An interstitial nitrogen atom in alpha-calcium fluoride was studied in DD-RSH-CAM (remark: the guest may have taken a host atom's site), where its distance from the N atom to its nearest neighbour, Ca (charge -3) equals 2.12 Å.